Calculated properties

When the Sb2OF8(102) surface in P2/c is calculated with r²SCAN+rVV10 (remark: may be polar), the surface energy γ is 0.36 J/m^2.
When the Bi4B6O15(001) surface in C2/c is calculated with r²SCAN+rVV10, the surface energy γ is 0.57 J/m^2.
When the Mg4Cd11SnTe16(101) surface in I-42m is calculated with r²SCAN, the surface energy γ is 0.24 J/m^2.
We ran RPBE on the ZrNi4Zn(311) surface in F-43m (non-spin-polarized) and found that its surface energy γ is 1.79 J/m^2.
When the chalcopyrite lithium indium telluride(102) surface is calculated with r²SCAN+rVV10, the surface energy γ is 0.45 J/m^2.
We ran r²SCAN+rVV10 on the η2-CuAl(010) surface and found that its surface energy γ is 1.60 J/m^2.
We ran r²SCAN on the (101) surface of YMg8Cu4 in I4/mmm and found that its surface energy γ is 1.05 J/m^2.
We ran r²SCAN on the (001) surface of Y2NiInSn5 in Amm2 (no spin) and found that its surface energy γ is 0.84 J/m^2.
When the Ti3Mn2Rh(0001) surface in P-3m1 is calculated with r²SCAN, the surface energy γ is 2.35 J/m^2.
When the SrY15Au16(211) surface in Fm-3m is calculated with r²SCAN, the surface energy γ is 1.09 J/m^2.
When the (102) surface of C6H5N3 in P21/m is calculated with r²SCAN, the surface energy γ is 0.04 J/m^2.
We ran r²SCAN on the Ni2TaAl(110) surface in Fm-3m (non-spin-polarized) and found that its surface energy γ is 2.20 J/m^2.
We ran r²SCAN on the Ga2AsS(210) surface in P4/mmm and found that its surface energy γ is 0.39 J/m^2.
When the Cs3NaTe4(001) surface in Immm is calculated with r²SCAN+rVV10, the surface energy γ is 0.21 J/m^2.
We ran r²SCAN on the Ag3TaS4(311) surface in P-43m (remark: may be polar) and found that its surface energy γ is 0.50 J/m^2.
We ran r²SCAN+rVV10 on the (021) surface of ScAuAl2 in Cmcm and found that its surface energy γ is 1.59 J/m^2.
We ran r²SCAN on the (011) surface of CaSi7N10 in Pc (remark: may be polar) and found that its surface energy γ is 2.27 J/m^2.
We ran r²SCAN on the (100) surface of Heusler Cu2ZrAl in Fm-3m and found that its surface energy γ is 2.00 J/m^2.
When the FeCuAl(001) surface in P4/nmm is calculated with r²SCAN, the surface energy γ is 1.83 J/m^2.
When the (30-1) surface of ZrTa3N6 in P21/m is calculated with r²SCAN, the surface energy γ is 1.13 J/m^2.
We ran PBEsol on the Ti4BeN2(001) surface in Cmcm and found that its surface energy γ is 2.67 J/m^2.
When the orthorhombic antimony selenide(100) surface in Pnma is calculated with r²SCAN+rVV10, the surface energy γ is 0.21 J/m^2.
When the defect chalcopyrite HgAl2S4(102) surface is calculated with r²SCAN, the surface energy γ is 0.62 J/m^2.
When the (12-1) surface of Sc12Al11SbN24 in Pm is calculated with r²SCAN, the surface energy γ is 1.57 J/m^2.
When the Y2CdGe2(201) surface in P4/mbm is calculated with r²SCAN, the surface energy γ is 1.12 J/m^2.
We ran r²SCAN+rVV10 on the (100) surface of PbCu2S2 in Pnma and found that its surface energy γ is 0.58 J/m^2.
When the Y4Ga2O(001) surface in I4/mmm is calculated with r²SCAN+rVV10, the surface energy γ is 1.05 J/m^2.
We ran r²SCAN+rVV10 on the Cs6SeI4(11-20) surface in R-3c and found that its surface energy γ is 0.14 J/m^2.
We ran r²SCAN on the (20-21) face of dizirconium silicide (Zr2Si) in P-62m and found that its surface energy γ is 1.98 J/m^2.
When the RbAu2Bi4(210) surface in P4_2/mnm is calculated with r²SCAN+rVV10, the surface energy γ is 0.50 J/m^2.
We ran r²SCAN on the CaFe2O4-type BaDy2O4(302) surface and found that its surface energy γ is 1.15 J/m^2.
We ran r²SCAN+rVV10 on the Hg5Te4S(100) surface in Imm2 and found that its surface energy γ is 0.26 J/m^2.